DFT results

formula  space group  system  theory  calculated electronic band gap [eV]  experimental value
pyrolusite (MnO2)  -  +1% uniaxial strain parallel to [001]  DFT-PBEsol  0.00  unstrained MnO2 (β, P42/mnm): band gap = 0.26 eV
K5LiSe3  P-62m  -  DFT-HSE06  2.23  -
monoclinic InSn2  P2  -  PBE+D3  0.00  -
tetragonal ordered Ba0.5Sr0.5HfO3  P4/mmm  at p = 3 GPa  DFT-HSE06  5.17  -
rhombohedral GaO3Sc  R-3  +1.5% uniaxial strain parallel to [11-20]  GLLB-SC  7.27  -
trigonal CdMg2Se6Zn3  P3m1  under biaxial strain of -0.5% in the (11-20) plane  DFT-PBEsol  1.06  -
orthorhombic GeO4Ti  Cmmm  -  B3LYP  3.05  -
ilmenite-type MnO3Sn  -  at p = 6 GPa  PBEsol+U  1.13  -
LaInO3  Pm-3m  -  HSEsol  3.17  -
trigonal HfO2  P-3m1  -  HSE06@PBE  6.24  HfO2 (phase not stated): band gap = 5.8 eV (approximate value)
orthorhombic Al2AsGaSb2  Imm2  -  HSE06@PBE  1.03  -
Ga4Al2P5As  Cm  +2% biaxial strain in the (001) plane, other dimensions held  HSE06@PBE  1.97  -